First-principles data

HfNb<sub>3</sub>Mo<sub>2</sub>N<sub>6</sub> (#156), substitutional Bi on the Mo site (site 2 of 2), 1 in 8 by r2SCAN meta-GGA → electronic DOS in a window of about ±0.4 eV centered on the Fermi energy 0.349 states/eV per atom
Ta<sub>6</sub>NbWC<sub>8</sub> (#71) by TM → electronic DOS in a window of about ±0.4 eV centered on the Fermi energy 0.335 states/eV per atom